Computed values

Within DFT-PBEsol, trigonal CoMgK₂H₆ in P3̄m1, trigonal is found to have a DOS within ~0.2 eV of E_F of 0.287 states/eV per atom.